First-principles data

[HSE06 hybrid DFT] Mg2 O6 Si1 Ti1 [R-3, rhombohedral]: static k value = 13.6
[r2SCAN meta-GGA] B5 H2 In1 O10 [C2, monoclinic]: static k value = 8.0
[r²SCAN+rVV10] I1 La1 O4 [Cc, monoclinic]: static k value = 19.4
[r2SCAN meta-GGA] CaPb2F6 [Immm]: static k value = 19.1
[r²SCAN+rVV10] B1 I4 Li1 [I-4, tetragonal]: static k value = 4.8
[HSE06 hybrid DFT] F6 Ra2 Sr1 [P-3m1, trigonal]: static k value = 9.3
[r²SCAN+rVV10] Bi(BF4)F2 [P21]: static k value = 13.7
[r2SCAN meta-GGA] S6 Ti2 Zr1 [P-31m, trigonal]: static k value = 77.0
[r²SCAN+rVV10] Au3 Cs3 Sb2 [R-3m, rhombohedral]: static k value = 13.2
[r²SCAN+rVV10] Al1 C2 Li1 N4 [P2/m, monoclinic]: static k value = 10.7
[r²SCAN+rVV10] LiBeBr3 [P42/mnm]: static k value = 4.4
[r2SCAN meta-GGA] Ge1 O6 Sr2 Ti1 [P4/mmm, tetragonal]: static k value = 118.7
[r2SCAN meta-GGA] half-Heusler lithium magnesium nitride: static k value = 9.7
[r²SCAN+rVV10] anhydrous zinc sulfate [Cmcm, orthorhombic]: static k value = 9.2
[r²SCAN+rVV10] B2 K1 O6 P1 [Pna2₁, orthorhombic]: static k value = 5.6
[r2SCAN meta-GGA] Ag1 As1 La1 P1 Zn1 [P3m1, trigonal]: static k value = 26.4